Simulation summary

1. RbTaSe2 [P-6m2]: PET-OMat-S+D3(BJ) (machine-learned potential) lowest zone-center optical phonon frequency (negative if imaginary) 77.10 cm^-1
2. barium gold phosphide (BaAuP) [P63/mmc]: HSE06 volume 25.7 Å³/atom